Simulation summary

| formula | system | functional | remark | EB(N 1s) (adsorbate-free surface E_vac = 0, calibrated to one experimental line) [eV] | N 1s binding energy shift relative to the substrate peak [eV] |
|---|---|---|---|---|---|
| β-Si3N4(0001) termination carrying 6.0 NH2 + 6.0 NH per nm² | surface N atom (bonded to 2 H and Si, and to Mg of the adsorbate; level with the adsorbate-free surface's top heavy atom; one of 2 alike) beside the adsorbed product of the step N-H* + MgCp2 → N-Mg(C5H5)* + CpH, coverage = 0.67/nm2 | HSE06 ΔSCF on r²SCAN+rVV10 geometries | its lab check passed, but had no case like this; the product may have lower forms | 402.45 | 2.01 |